Computed values

amorphous InGaZnO4 (cooled at 270 K/ps), nearest metal to an H on metal at an O vacancy holding one H (charge +1) by LAK ΔSCF on r2SCAN geometries (remark: not checked against measurements; a learned potential made the glass; some sites include a lasting rearrangement of the glass) -> 1σ scatter in ΔEB(Ga 2p) over 14 sites where the atom is Ga 0.41 eV, 1σ scatter in ΔEB(Zn 2p) over 8 sites where the atom is Zn 0.38 eV
amorphous In-Ga oxide (In:Ga = 1:1), nearest metal to an H on metal at interstitial H (charge -1) by HSE06 ΔSCF on r2SCAN geometries (remark: not checked against measurements; a learned potential made the glass; some sites include a lasting rearrangement of the glass; most sites probably have a lower form) -> 1σ scatter in ΔEB(Ga 2p) over 10 sites where the atom is Ga 0.19 eV, 1σ scatter in ΔEB(In 3d) over 6 sites where the atom is In 0.37 eV
a-In-Ga-O (cation ratio In:Ga = 3:1), metal atom (of those within 4 Å) whose 1s level changes most at interstitial H (charge +1) by LAK ΔSCF on r2SCAN geometries (remark: not checked against measurements; a learned potential made the glass; some sites aren't minima in HSE06; some sites include a lasting rearrangement of the glass) -> 1σ scatter in ΔEB(Ga 2p) over 4 sites where the atom is Ga 0.19 eV
amorphous indium gallium zinc oxide with an atomic ratio of In:Ga:Zn = 1:3:2, nearest metal to an H on metal at an O vacancy holding two H (charge +2) by LAK ΔSCF on r2SCAN geometries (remark: not checked against measurements; a learned potential made the glass; some sites include a lasting rearrangement of the glass) -> 1σ scatter in ΔEB(Ga 2p) over 6 sites where the atom is Ga 0.48 eV